Q: What does hybrid DFT (HSE06) give for Al2CO [R3m]?
A: The calculated band-gap energy is 0.31 eV.

Task: estimate the rev-vdW-DF2 result for a 2D sheet of MoS2 (bilayer, parallel stacking, S over S).
Answer: calculated direct band gap 1.774 eV

Task: estimate the DFT (PBEsol) result for BaO6PbTi2 [#26] (m/n superlattice, m = 2, n = 2).
Answer: directionally averaged hole effective mass (harmonic mean) 0.876 m0

Task: estimate the DFT (PBEsol) result for CoFe6Mn [#38].
Answer: cell volume per atom 10.8 Å³/atom